{"formula": "KAlGe", "sg": "P6̄m2, #187", "xc": "PBEsol", "volume [Å³ per atom]": 28}
{"formula": "Mo2RhPt", "sg": "P4/mmm", "xc": "PBEsol", "remark": "without LO-TO splitting", "top optical phonon [cm⁻¹]": 211}
{"formula": "Ru₂PtNi", "sg": "Cmmm, #65", "xc": "PBEsol", "energy of formation [eV per atom]": 0.1}
{"formula": "TiV2WN4", "sg": "P3m1", "xc": "HSE06", "energy of formation [eV per atom]": -1.1}
{"formula": "Ti₃C₂N", "sg": "P3̄m1, #164", "xc": "HSE12s", "density of states within about 0.2 eV of the Fermi level [states/eV per atom]": 0.166}
{"formula": "YTiIr₂", "sg": "P4/mmm, #123", "xc": "PBEsol+DMFT", "largest lasting moment of a d shell in the paramagnet [μB]": 0.152, "largest instantaneous moment of a d shell [μB]": 1.534, "mass enhancement of the quasiparticles": 1.058}
{"formula": "Cs₃KAuI₂Cl", "sg": "Pm, #6", "xc": "DD-r²SCANH", "theoretical smallest direct gap [eV]": 5.432}
{"formula": "cubic ReO₃", "case": "uniaxial strain ε = +1% along [111]", "xc": "LDA (VWN)", "density of states within about 0.2 eV of the Fermi level [states/eV per atom]": 0.219, "mean Fermi velocity [10⁵ m/s]": 8.701}